Computed values

According to MACE-MPA-0 (machine-learned potential), Ba2CdBi2 in Cmc21 has a formation enthalpy of -0.8 eV atom⁻¹. At the r2SCAN level, Ba2Al in P-62m shows a formation enthalpy of -0.1 eV atom⁻¹. According to optB88-vdW, SrRhAs in P213 (remark: doubtful: it includes the strain energy of another functional's geometry) has a formation enthalpy of -0.9 eV atom⁻¹. According to TM, Rb2AgTaS4 in Fddd (remark: doubtful: it includes the strain energy of another functional's geometry) has a formation enthalpy of -1.1 eV atom⁻¹. At the LDA level, SrCa3Ge2 in Pmc21 (remark: doubtful: it includes the strain energy of another functional's geometry) shows a formation enthalpy of -0.7 eV atom⁻¹. According to r2SCAN, SrSm2Al2O7 in I4/mmm has a formation enthalpy of -3.4 eV atom⁻¹. According to PBEsol, KNaSmNbO5 in P4/nmm has a formation enthalpy of -2.6 eV atom⁻¹. At the SevenNet-l3i5 (machine-learned potential) level, K2MgSnTe4 in I-42m shows a formation enthalpy of -0.8 eV atom⁻¹.